HSEsol gives BeBaO$_2$ (No. 64) a formation energy of -2.85 eV atom⁻¹.
r²SCAN gives Ti$_{10}$In$_2$N$_9$ (No. 166) a net spin moment of 0.00 μB/atom.
the study of adsorption in HSE06 (starting from r2SCAN's structures) predicts that Al$_2$ZnSiAs$_4$ (110) (No. 31) has a hydrogen adsorption energy calculated with the HSE06 hybrid functional of 0.61 eV.
r²SCAN predicts that Au$_3$Ta$_6$N$_2$ (0001) (No. 162) has an adsorption energy E$_{ads}$ of H at the r2SCAN level of -0.06 eV.
HSE06 predicts that cadmium pyrovanadate (No. 12) has a computed band gap of 4.10 eV.
r²SCAN gives B$_3$S$_4$Br (No. 152) a net spin moment of 0.00 μB/atom.
r²SCAN gives Zn$_2$AuCu$_2$ (No. 139) a formation energy of -0.13 eV atom⁻¹.
r2SCAN+rVV10 predicts that NaLaTe2 (R-3m) has a bulk elastic modulus of 31 GPa.
r²SCAN predicts that a neutral sulfur-site vacancy (V$_\text{S}$) in Sr$_4$GeS$_2$ (No. 141) (S-rich) has an E$_f$ of 5.00 eV.
r²SCAN predicts that an interstitial hydrogen atom (H$_\text{i}$) in Sn$_2$Co$_6$N (No. 225) has a single-atom hydrogen binding energy in the host of 0.26 eV, a partial atomic volume of a single added H atom of 2.6 Å3, a net spin moment change of the simulation cell after inserting one hydrogen atom of 0.51 μ_B and a net magnetic moment reduction caused by one added H atom of -0.51 μ_B.
r²SCAN gives Ga$_4$As$_2$O$_9$ (No. 66) a computed band gap of 3.12 eV.
HSE06 gives Zn$_5$MgO$_6$ (No. 185) a computed minimum direct band gap of 2.86 eV, a crystal density of 5.19 g/cm^3 and a signed distance to the hull of all other phases (positive above) of 19 meV atom⁻¹.
r²SCAN gives Nb$_3$Se$_4$ (10$\bar{1}$0) (No. 176) an adsorption energy E$_{ads}$ of H at the r2SCAN level of -1.00 eV, an adsorption energy E$_{ads}$ of N at the r2SCAN level of -1.97 eV and an E$_{ads}$(H) − E$_{ads}$(N) (r2SCAN) of 0.96 eV.
HSE06 predicts that ordered BeSe$_{0.5}$S$_{0.5}$ (No. 160) has a net spin moment of 0.00 μB/atom.
r2SCANh predicts that Ba$_{24}$LiN$_8$F$_{23}$ (No. 8) has a cell volume per atom of 22.9 Å^3/atom.
DD-r2SCANH with spin-orbit coupling predicts that inverse spinel Zn2SnO4 (Imma) has a computed band gap of 3.96 eV.